DFT results

## Co3Cu, (11-20) surface slab, ~7 Å thick ({110} of the parent cubic lattice), outermost Cu replaced by Pd
HSE06 results
density of states within about 0.2 eV of the Fermi level: 0.262 states/eV per atom
spin polarisation near the Fermi level: -2.16 %
largest spin moment on one atom: 2.205 μB

## monoclinic ordered Sn0.2Ge0.8S0.4Te0.6 (space group Cm)
PBEsol results
lattice constant a: 7.035 Å
lattice constant b: 4.062 Å
lattice constant c: 17.05 Å

## trigonal VSnS2Se2 (space group P-3m1)
PBEsol+DMFT results
largest lasting moment of a d shell in the paramagnet: 0.844 μB
largest instantaneous moment of a d shell: 1.959 μB

## monoclinic ScGaO3 (space group C2/c)
PBEsol results
lowest optical phonon at the zone centre (negative if imaginary): 85.26 cm⁻¹

## tetragonal Mg3TiNi4 (space group P4/mmm)
PBEsol results
elastic constant C33: 125.3 GPa
elastic constant C44: 69.59 GPa
Poisson's ratio (Hill average): 0.306
longitudinal speed of sound in a polycrystal: 5.574 km/s
transverse speed of sound in a polycrystal: 2.946 km/s
elastic Debye temperature: 410.2 K

## monoclinic TaNb5Mo6 (space group C2/m)
r2SCAN results
density of states within about 0.4 eV of the Fermi level: 0.690 states/eV per atom

## hexagonal TiPdGe (space group P-62m)
PBEsol results
formation energy: -0.75 eV/atom

## monoclinic Mg2Nb2O7 (space group C2/m), (110) slab, 10.4 Å thick film
r2SCAN results
electron affinity: 3.87 eV